Simulation summary

Task: estimate the LAK ΔSCF on r2SCAN geometries result for an O atom (neighbours Ga at 1.74 Å (which has 3 O), Zn at 1.95 Å (4 O), Zn at 2.00 Å (4 O); 3.03 Å from the defect) at an O vacancy (charge +2; the missing O was bonded to 1 In, 1 Ga and 1 Zn; nearest metals Zn at 2.2 Å, Ga at 2.5 Å, In at 2.7 Å, Ga at 3.2 Å and In at 3.4 Å) in a-InGaZnO4 obtained at a quenching rate of 3 K ps⁻¹ (remark: not checked against measurements; a learned potential made the glass; without the cell's charged background, about 0.2 eV higher per unit of positive charge).
Answer: O 1s XPS binding energy shift vs. the mean over O atoms in the defect-free film 0.47 eV